DFT results

r2SCAN+rVV10 predicts that glassy InWMgOx (In:W:Mg = 71:16:13) (remark: a learned potential made the glass; this method failed its lab check; its conductivities tend to be low) has a Allen-Feldman thermal conductivity (600 K) of 0.816 W/(m K).
r2SCAN+rVV10 predicts that glassy SiAlCaOx (Si:Al:Ca = 58:33:9) (remark: a learned potential made the glass; this method failed its lab check; its conductivities tend to be low) has a Allen-Feldman thermal conductivity (600 K) of 1.14 W/(m K).
r2SCAN+rVV10 gives glassy SbTeS (atomic ratio Sb:Te:S = 40:10:50) (remark: a learned potential made the glass; this method failed its lab check; its conductivities tend to be low) a Allen-Feldman thermal conductivity (600 K) of 0.205 W/(m K).
r2SCAN+rVV10 predicts that amorphous Si73Y27 oxynitride with 48% N (remark: a learned potential made the glass; this method failed its lab check; its conductivities tend to be low) has a Allen-Feldman thermal conductivity (100 K) of 0.393 W/(m K), a Allen-Feldman thermal conductivity (150 K) of 0.579 W/(m K), a Allen-Feldman thermal conductivity (200 K) of 0.718 W/(m K), a Allen-Feldman thermal conductivity (250 K) of 0.821 W/(m K), a Allen-Feldman thermal conductivity (400 K) of 1.00 W/(m K) and a Allen-Feldman thermal conductivity (500 K) of 1.07 W/(m K).
r2SCAN+rVV10 gives glassy Al-Si-O-N (cation ratio Al:Si = 65:35, N/(N+O) = 0.2) (remark: a learned potential made the glass; this method failed its lab check; its conductivities tend to be low) a Allen-Feldman thermal conductivity (600 K) of 1.62 W/(m K).
r2SCAN+rVV10 predicts that glassy HfTaZrOx (Hf:Ta:Zr = 57:37:6) (remark: a learned potential made the glass; this method failed its lab check; its conductivities tend to be low) has a Allen-Feldman thermal conductivity (600 K) of 0.905 W/(m K).
r2SCAN+rVV10 gives glassy Zn-In-O (cation ratio Zn:In = 57:43) (remark: a learned potential made the glass; this method failed its lab check; its conductivities tend to be low) a Allen-Feldman thermal conductivity (100 K) of 0.467 W/(m K), a Allen-Feldman thermal conductivity (150 K) of 0.597 W/(m K), a Allen-Feldman thermal conductivity (200 K) of 0.684 W/(m K), a Allen-Feldman thermal conductivity (250 K) of 0.743 W/(m K), a Allen-Feldman thermal conductivity (400 K) of 0.830 W/(m K) and a Allen-Feldman thermal conductivity (500 K) of 0.855 W/(m K).
r2SCAN+rVV10 predicts that glassy LaHfZrOx (La:Hf:Zr = 46:37:17) (remark: a learned potential made the glass; this method failed its lab check; its conductivities tend to be low) has a Allen-Feldman thermal conductivity (100 K) of 0.414 W/(m K), a Allen-Feldman thermal conductivity (150 K) of 0.559 W/(m K), a Allen-Feldman thermal conductivity (200 K) of 0.662 W/(m K), a Allen-Feldman thermal conductivity (250 K) of 0.732 W/(m K), a Allen-Feldman thermal conductivity (400 K) of 0.838 W/(m K) and a Allen-Feldman thermal conductivity (500 K) of 0.869 W/(m K).